{"formula": "the aqueous cleavage of the Sn-O bond of Sn(OH)3-OSn(OH)2CH3 (a cluster model of a tin-oxo resist) by H2O2 (keeping its O-O bond)", "case": "3 further explicit waters, etchant at 1 mol/L, a path on which the metal first binds the new group", "xc": "ωB97M-V/C-PCM//B3LYP-D4", "remark": "this method missed its lab check; the metal has fewer neighbors than in many solids, so may react far more easily than its film; the metal may hold too few waters; ωB97M-V's barriers on metals are below measured ones; forms with a further bridge, which can be much lower, were left out", "Gibbs energy barrier at 25 °C (largest rise from the reactants or any minimum reached first) [kJ/mol]": 44.3, "log10 of the Eyring rate per bond in s⁻¹ (25 °C, 1 mol/L of etchant)": 5.0}
{"formula": "HfO2:Ag (Pca2₁, 6.25% cation-site substitution, 4.69% of O sites vacant for charge balance)", "case": "no applied stress, one quasirandom Hf30Ag2O61 supercell, single-domain homogeneous reversal, Pbcm-mediated, O crossing from one side of the cation planes to the other", "xc": "r2SCAN+rVV10", "volume per cation site (at the transition state) [Å³]": 32.92, "calculated band gap (at the transition state) [eV]": 2.6}
{"formula": "reaction Al(C2H5)2(dmap)* → Al(C2H5)2* + dmap* on Al-terminated θ-CuAl2(001)", "case": "dmap: 1-dimethylamino-2-propoxide", "xc": "rev-vdW-DF2", "remark": "this method missed its lab check; no saddle, and the path may rise further", "energy of the proposed path's top above the adsorbed reactant [eV]": 0.65, "energy of the proposed path's top relative to the gas-phase reactant [eV]": -1.15}
{"formula": "Rh", "sg": "Fm-3m, No. 225", "case": "ledge along [010] on the (100)-oriented surface, not reconstructed, height of one monolayer", "xc": "r2SCAN+rVV10 on rescaled PBEsol geometries", "remark": "not checked against measurements; run without spin, though a magnetic state lies lower; not resolved from the numerical error", "step-step repulsion coefficient A (in an energy per length of A/w² for terraces of width w) [meV Å]": 48}
{"formula": "amorphous In-Zn mixed oxide with a molar In-to-Zn ratio of 1:5", "case": "Zn atom (bonded to 4 O at 1.95 to 2.01 Å), quenched structure 4, no defects", "xc": "DFT (r2SCAN)", "remark": "such values missed their lab check; a learned potential made the glass", "quadrupole coupling C_Q of ⁶⁷Zn [MHz]": 15.5, "field-gradient asymmetry η": 0.74}
{"formula": "CoCp2 adsorbed on bare W(110)", "case": "adsorbed as the whole molecule, 0.88 per square nanometre", "xc": "r2SCAN+rVV10", "remark": "this method missed its lab check; partly dissociated, with a bond stretched by over 18%", "adsorption energy (negative if bound) [eV]": -5.05}
{"formula": "Mg-for-Hf substitution at the (100)-plane 180° ferroelectric domain wall in o-phase (Pca2_1) HfO2", "case": "tetragonal distortion reversed and polar layers not offset, charge -2, defect at fractional (0, 0, 0) of the non-polar parent cell, areal density one defect per 51 Å² of wall", "xc": "HSE06 on r2SCAN+rVV10 geometries", "remark": "not checked against measurements; uncorrected for its images' field, which can attract the wall", "binding energy to the wall (positive if they attract) [eV]": 0.315, "size of its energy difference between the two domains [eV]": 0.002}
{"formula": "Hf(NMe2)4 adsorbed on hydroxylated tetragonal SrTiO3(001), SrO-ended, with 3.3 OH that bridge two Sr and 3.3 lattice OH per nm²", "case": "adsorbed as the whole molecule, 0.83 per square nanometre", "xc": "HSE06-D3//r2SCAN+rVV10", "remark": "not checked against measurements; the real surface's reconstruction is left out; the surface is metastable, as it has a lower form; a bond of the surface opens", "adsorption energy (negative if bound) [eV]": -2.27}
{"formula": "reaction 5 MoCl5(g) + 37/4 SiH2Cl2(g) → Mo5Si3(s) + 25/4 SiCl4(g) + 37/2 HCl(g)", "xc": "ωB97M(2) with measured sublimation enthalpies and rev-vdW-DF2's formation energy of the solid", "remark": "the same calculation in ωB97M-V missed its lab check", "reaction enthalpy at 298 K [eV]": -12.04}
{"formula": "O_i defect in amorphous In-Ga-Zn oxide, cation ratio In:Ga:Zn = 2:1:1", "case": "at a site where it rests at charge 0 as a peroxide ion, with O bonded to In at 2.18 Å, Ga at 2.19 Å, In at 2.24 Å, and O bonded to In at 2.11 Å, Fermi level at the conduction band minimum, against ½O2", "xc": "DFT (r2SCAN)", "remark": "a learned potential made the glass; not checked against measurements, and a related check on crystals missed; a single hole may be bound too weakly; one site in one model; a lower form of another sort isn't counted", "formation energy (charge -1) [eV]": 0.46}
{"formula": "Mo3Si", "sg": "Pm-3n, No. 223", "case": "vacancy-assisted Li migration, replacing molybdenum, with a molybdenum-site vacancy as its partner", "xc": "DFT (r2SCAN)", "remark": "not checked against measurements; activation energies built on it missed their lab check", "migration barrier (in all three dimensions) [eV]": 2.45, "top of the highest hop in which the guest moves (above the lowest guest-vacancy pair) [eV]": 1.19}
{"formula": "hydrolysis of the Hf–O bond in the HfO2 cluster model HfF3-OHf(OH)3 by H2O in aqueous solution", "case": "+3 explicit H2O, pure H2O, hydrolysis", "xc": "LC-ωPBE-D3(BJ)/SMD//B3LYP-D4", "remark": "this method missed its lab check; includes the metal's uptake of water; the metal may hold too few waters; forms with a further bridge, which can be much lower, were left out", "Gibbs energy of the reactant complex relative to the separated reactants (25 °C) [kJ/mol]": -137.0, "Gibbs energy of the transition state relative to the separated reactants (Hf-O breaks, 25 °C) [kJ/mol]": -71.4, "Gibbs energy of the product complex relative to the separated reactants (25 °C) [kJ/mol]": -93.1}
{"formula": "regular N atom (as a self-trapping site) near the interface of SiO2 on Si3N4", "case": "3.1 Å into the amorphous Si3N4 from interface 1, at a site bonded to 3 Si, Fermi level at the VBM of amorphous Si3N4", "xc": "HISS", "remark": "one site in one model; not checked against measurements", "formation energy from the neutral site as built (charge 0) [eV]": 0.01, "formation energy from the neutral site as built (charge -1) [eV]": 3.92, "formation energy from the neutral site as built (charge -2) [eV]": 8.43}
{"formula": "Hf(CH3)3F···Al(CH3)2F product complex formed by gas-phase ligand exchange between Hf(CH3)2F2 and Al(CH3)3", "case": "multiplicity = 1", "xc": "PW6B95-D3(BJ)//ωB97X-D3(BJ)", "remark": "not checked against measurements", "enthalpy at 298 K relative to the separated reactants [kJ/mol]": -79.4}
{"formula": "an extra Ag atom in amorphous HfO2", "case": "charge +1, mean over cells' lowest sites", "xc": "DFT (r2SCAN)", "remark": "this method missed its lab check; a learned potential made the glass", "distance from Ag to its nearest atom [Å]": 2.17}
{"formula": "Cu2O", "sg": "Pn-3m, No. 224", "case": "V_{Cu}, net spin moment: 1 μB for charge 0, 0 μB for charge -1, metastable defect configuration for charge 0", "xc": "HISS", "remark": "this method missed its lab check", "transition level above valence band (0/-1) [eV]": 0.48, "transition level below conduction band (0/-1) [eV]": 2.37}